Calculated properties

LDA predicts that the neutral $\mathrm{Va_{O}}$ defect (next to 1 Hf and 2 Ti) in orthorhombic HfTi$_2$VO$_8$ (Cmmm) (24-atom cell, from the pure elements) has a formation energy of 5.16 eV. r2SCAN gives the neutral $\mathrm{Va_{O}}$ defect (site 2 of 3) in orthorhombic Ti$_3$VO$_8$ (Cmmm) (24-atom cell, from the pure elements) (remark: doubtful: it includes the strain energy of another functional's geometry) a formation energy of 4.39 eV.